{"compound": "ZnTe₁₋ₓSₓ (x = 0.378)", "space_group": "F-43m", "system": "random solid solution", "method": "r²SCAN+rVV10", "mean Zn–Te NN distance [Å]": 2.61, "mean Zn–S NN distance [Å]": 2.38}